DFT results

Q: What does DFT (r2SCAN) give for interstitial iodine diffusion in orthorhombic titanium disilicide (TiSi<sub>2</sub>) (space group Fddd) (in its equilibrium configuration I kicks out a host Si and occupies its site, at the rate-limiting transition state for 3D diffusion, I coordinated by 4 Si and 5 Ti, host Si displaced off-lattice)?
A: The shortest I-Si distance is 2.58 Å, the shortest I-Ti distance is 2.59 Å and the distance of I from the nearest ideal Si site (a vacated one) is 1.43 Å.